DFT results

Task: estimate the DFT (r2SCAN) result for a Ga dangling bond (backed by two As and one O) with added Br near the interface of Al2O3 on cation-terminated In0.5Ga0.5As(001) (0.4 Å into the In0.5Ga0.5As from interface 1, the upper cation-terminated (001) face of In0.5Ga0.5As against Al2O3) (remark: one site in one model; shallow levels aren't counted; a lower structure may be missing).
Answer: defect charge q stable over the whole In0.5Ga0.5As bandgap 0.00 e